Within DFT-r2SCAN, a Zn atom (bonded to 4 O; 3.66 Å from the defect) at interstitial H (charge -1; as H on metal; nearest metals Zn at 1.6 Å, Ga at 1.7 Å, Zn at 3.0 Å, Zn at 3.2 Å and Ga at 3.3 Å) in InGaZnO₄ with an amorphous structure (remark: not checked against measurements; a learned potential made the glass; usually not the lowest form at this charge; without the cell's charged background, about 0.2 eV higher per unit of positive charge; with the core hole its sign may differ) is found to have an initial-state Zn 1s binding-energy shift (relative to its element's mean in the defect-free film) of 0.07 eV and an initial-state Zn 1s binding-energy shift (relative to the same atom without the defect) of -0.02 eV.